Calculated properties

1. MoCuZn [No. 99]: PET-OMAD-S (machine-learned potential) bulk modulus 158 GPa
2. Ba2AgCuAs2 [P-6m2]: HSE lowest optical phonon at the zone centre (negative if imaginary) 67.92 cm⁻¹